Crystal & Space group & System & Functional & Remark & Frequency of the lowest phonon-scattering resonance, sharp or broad, determined from scattering phase shifts [THz] \\
\hline
Ga1 In1 O4 Zn1 & R3m & arsenic incorporated on the indium sublattice, ordered cell, neutral defect & r²SCAN + T-matrix & not checked against measurements; the real, disordered material conducts heat much less well & 2.6 \\
wurtzite AlN & P6$_3$mc & gold incorporated on the aluminum sublattice, q = +1, spin state 2S = 3 & PBEsol (partly with r²SCAN force constants) + T-matrix & not checked against measurements; the defect's scattering is probably a little low; a charged defect's resonance can depend on the cell's size; leaves out scattering by the defect's spin or reorientation; from a small supercell, whose images affect the defect strongly & 2.2 \\
cubic diamond (C) & - & interstitial nickel, electrically neutral & r²SCAN + T-matrix & not checked against measurements & 3.0 \\
4H-SiC & - & tellurium incorporated on the carbon sublattice, 4H, C(k) site, q = +2 & PBEsol (partly with r²SCAN force constants) + T-matrix & not checked against measurements; the defect's scattering is probably a little low; a charged defect's resonance can depend on the cell's size; from a small supercell, whose images affect the defect strongly & 3.3 \\
monoclinic Ga$_2$O$_3$ & - & tungsten incorporated on the gallium sublattice, octahedral Ga site, +3 charge state & HSE06 (partly with r²SCAN force constants) + T-matrix & not checked against measurements; the defect's scattering is probably a little low; a charged defect's resonance can depend on the cell's size; the change in the bonds probably reaches beyond the atoms calculated & 1.4 \\
wurtzite GaN & - & lithium incorporated on the gallium sublattice, charge q = 0, 2S = 2 & r²SCAN + T-matrix & not checked against measurements; leaves out scattering by the defect's spin or reorientation; the change in the bonds probably reaches beyond the atoms calculated; sensitive to a small gap between the defect's levels & 3.8 \\